First-principles data

| Crystal | Space group | Method | Remark | Formation energy [eV/atom] |
|---|---|---|---|---|
| orthorhombic Al5InP6 | Pmm2, orthorhombic | optB88-vdW | doubtful: it includes the strain energy of another functional's geometry | -0.66 |